Computed values

Li₃AlMo₂O₁₄As₂ (space group P1̄), temperature: 300 K
functional: DFT-r2SCAN
cubic-to-harmonic force ratio in percent at classical thermal displacements: 14
four-phonon percentage of the total scattering rate of heat-carrying phonons: 21
percentage contribution of tunneling to thermal conductivity: 33

CuSeO₃ (cupric selenite) (space group P2₁/c), temperature: 300 K
functional: r2SCAN+rVV10
cubic-to-harmonic force ratio in percent at classical thermal displacements: 16
four-phonon percentage of the total scattering rate of heat-carrying phonons: 7
percentage contribution of tunneling to thermal conductivity: 8

Mg2PdO4 (space group Cmmm), at 300 K
functional: DFT-r2SCAN
cubic-to-harmonic force ratio in percent at classical thermal displacements: 14
four-phonon percentage of the total scattering rate of heat-carrying phonons: 5
percentage contribution of tunneling to thermal conductivity: 1

FeCa₂N₂ (space group C2/m), temperature: 600 K
functional: DFT-r2SCAN
cubic-to-harmonic force ratio in percent at classical thermal displacements: 25
four-phonon percentage of the total scattering rate of heat-carrying phonons: 9
percentage contribution of tunneling to thermal conductivity: 8